DFT results

| Crystal | Case | Functional | Remark | Result |
|---|---|---|---|---|
| Ge DB with Ge_2O backbonding near the SiO$_{2}$/Ge(001) interface | 0.6 Å into the Ge from interface 1, total charge 0, reaction: Ge• + HCl → Ge-Cl + H | HISS | one path at one site in one model; a route with other bond changes is lower; the released atom ends up bonded, not free; an end point may not be fully relaxed; may include a change elsewhere in the stack; more than one step, with one saddle converged; the path dips below its start; not checked against measurements | ΔE‡ (forward) 1.56 eV |
| missing O atom near the interface of a SiO$_{2}$ film on Si(001) | 0.1 Å into the Si from interface 1, total charge 0, reaction: Si-Si + HCl → Si-Cl + H-Si | r2SCAN | one path at one site in one model; not checked against measurements | ΔE‡ (forward) 1.08 eV; reverse activation energy 0.78 eV; reaction energy ΔE$_{r}$ (E$_{FS}$ − E$_{IS}$) 0.30 eV |
| Si DB backed by three Si atoms near the Si(001)/Al$_{2}$O$_{3}$ interface | 0.9 Å into the Si from interface 1, the upper (001) face of Si against Al2O3, total charge 0, reaction: Si-H + NH3 → Si-NH2 + H2 | RPBE | one path at one site in one model; an end point may not be fully relaxed; more than one step, with one saddle converged; the path dips below its start; not checked against measurements | ΔE‡ (forward) 0.95 eV |
| dangling bond on an N atom bonded to three Ga, near the Al$_{2}$O$_{3}$–GaN(0001) interface | 1.0 Å into the GaN from interface 2, the N face, (000-1), of GaN against Al2O3, total charge 0, reaction: N-H → bare N + H on a nearby anion | HSE06 | one path at one site in one model; not checked against measurements | ΔE‡ (forward) 1.60 eV; reverse activation energy 0.09 eV; reaction energy ΔE$_{r}$ (E$_{FS}$ − E$_{IS}$) 1.51 eV |
| regular O atom near the interface of SiO2 on 4H-SiC(1-100) | 1.2 Å into the amorphous SiO2 from interface 2, total charge +1, reaction: H in a bond of the channel → H on the interface's O | r2SCAN | one path at one site in one model; not checked against measurements | ΔE‡ (forward) 1.37 eV; reverse activation energy 2.08 eV; reaction energy ΔE$_{r}$ (E$_{FS}$ − E$_{IS}$) -0.71 eV |
| germanium dangling bond with two O back-bonds and one Ge back-bond near the GeO$_{2}$/Ge(001) interface (model no. 2) | 1.1 Å into the amorphous GeO2 from interface 1, total charge 0, reaction: Ge• + HCl → Ge-Cl + H | r2SCAN | one path at one site in one model; the released atom ends up bonded, not free; may include a change elsewhere in the stack; the start is hardly a minimum; not checked against measurements | ΔE‡ (forward) 0.01 eV |
| SiO$_{2}$ on Si$_{0.5}$Ge$_{0.5}$(001) pseudomorphic to Si | Si dangling bond (backed by two Si and one Ge, a centre of the Pb family) near the interface, 0.9 Å into the Si0.5Ge0.5 from interface 1, total charge 0, reaction: Si-H → H in one of that atom's back bonds | r2SCAN | one path at one site in one model; the same calculation in HSE06 missed its lab check | ΔE‡ (forward) 1.69 eV; reverse activation energy 0.07 eV; reaction energy ΔE$_{r}$ (E$_{FS}$ − E$_{IS}$) 1.62 eV |
| Si DB with Si_2O backbonding near the HfO$_{2}$/Si(001) interface | 0.6 Å into the Si from interface 2, the lower (001) face of Si against HfO2, total charge 0, reaction: among the atoms of Si• + HF, a step that breaks Hf-F and O-Hf and forms Si-F | r2SCAN | one path at one site in one model; a more direct path may be much lower; the reactants have a lower arrangement; not checked against measurements | ΔE‡ (forward) 0.53 eV |
| O vacancy near the amorphous La$_{2}$O$_{3}$/amorphous SiO$_{2}$ interface | 5.9 Å into the amorphous SiO2 from interface 1, total charge 0, reaction: Si-Si + HF → Si-F + H-Si | r2SCAN | one path at one site in one model; an end point may not be fully relaxed; not checked against measurements | ΔE‡ (forward) 0.95 eV; reverse activation energy 2.80 eV; reaction energy ΔE$_{r}$ (E$_{FS}$ − E$_{IS}$) -1.85 eV |
| near-interface indium dangling bond (backed by two phosphorus atoms and one oxygen atom) in a stack of HfO$_{2}$ on indium-terminated InP(001) | 0.9 Å into the InP from interface 2, the lower cation-terminated (001) face of InP against HfO2, total charge 0, reaction: In-H → bare In + H in a nearby bond | HSE06 | one path at one site in one model; the bonds that change differ from those named; not checked against measurements | ΔE‡ (forward) 1.85 eV |
| near-interface arsenic dangling bond (backed by two gallium atoms and one aluminum atom) in a stack of Al$_{2}$O$_{3}$ on arsenic-terminated GaAs(001) | 1.0 Å into the GaAs from interface 2, the lower As-terminated (001) face of GaAs against Al2O3, total charge 0, reaction: As• + NH3 → As-NH2 + H | r2SCAN | one path at one site in one model; the released atom ends up bonded, not free; not checked against measurements | ΔE‡ (forward) 1.35 eV; reverse activation energy 1.46 eV; reaction energy ΔE$_{r}$ (E$_{FS}$ − E$_{IS}$) -0.11 eV |
| an O vacancy near the interface of amorphous SiO2 on β-Ga2O3(-201) | 1.7 Å into the β-Ga2O3 from interface 1, total charge +2, reaction: H in the O vacancy + H on a nearby anion → the vacancy + H2 | HSE06 | one path at one site in one model; the reactants have a lower arrangement; not checked against measurements | ΔE‡ (forward) 1.13 eV; reaction energy ΔE$_{r}$ (E$_{FS}$ − E$_{IS}$) 0.50 eV |